DFT results

At the r2SCAN meta-GGA level, the bound B–vacancy pair, with the vacancy on the Ta site, in tantalum nitride (Ta₄N₅) (space group I4/m) (B coordinated by 3 N) shows a shortest B-N interatomic distance of 1.49 Å and a B–vacancy distance (vacancy on the nearest ideal Ta site) of 1.00 Å.